Calculated properties

ordered W₀.₅Mo₀.₅Si₂(110) in P4/mmm, 4.5 Å thick by LDA => N(E) within ~0.2 eV of EF 0.707 states/eV per atom